With r²SCAN, for the best-conducting or the mean polarisation, we obtain for HgMg<sub>2</sub>Sr<sub>2</sub> in I4/mmm an E<sub>pl</sub> of the lowest plasmon mode (best-conducting or average polarization) of 8.29 eV.

Calculations on LiMgB in F-43m with PBEsol yield a magnetization M of 0.00 μ_B/atom.

With r²SCAN+rVV10, we obtain for Ba2Rh3Pd in R-3m (remark: the magnetic order is undecided) a largest atom-resolved magnetic moment of 0.37 Bohr magnetons, a J<sub>s</sub> of 0.10 T, an absolute DOS spin polarization at E<sub>F</sub> of 15 % and a lowest energy among non-FM spin configurations, referenced to FM of 3 meV per magnetic atom.

Calculations on Cl<sub>4</sub>K<sub>2</sub>OSe in P4mm with r2SCAN (remark: without LO-TO splitting) yield a highest phonon wavenumber at q = 0 (without LO–TO splitting) of 939 1/cm.

With PBEsol, quasi-harmonic to first order, we obtain for LaOOsP in P4/nmm a PBEsol coefficient of linear thermal expansion (CLTE) at room temperature, averaged over the three axes of 7.0 ppm/K, a PBEsol mean coefficient of linear thermal expansion (CLTE) between 300 and 1000 K of 7.6 ppm/K and a thermodynamic Gruneisen parameter γ<sub>th</sub> from PBEsol at room temperature of 1.11.

Calculations on Y<sub>2</sub>C<sub>2</sub>HBr in Cm with r2SCAN yield an Allen-Dynes logarithmic average frequency ω<sub>ln</sub> calculated with the r2SCAN functional of 25.9 meV, a clean-limit London penetration depth (r2SCAN) of 69 nm, a clean-limit coherence length (r2SCAN) of 40 nm, a superconducting gap variation over the Fermi surface (r2SCAN) of 38 % and a r2SCAN product λ⟨ω²⟩ of EPC constant and mean square phonon frequency of 1792 meV².

Calculations on BePd<sub>2</sub>S<sub>3</sub> in I-4m2 with r2SCAN yield a cell volume per atom of 17.3 Å³/atom.

With r²SCAN+rVV10, we obtain for Cd<sub>3</sub>I<sub>2</sub>Te<sub>2</sub> in P-4m2 a computed bandgap of 1.71 eV.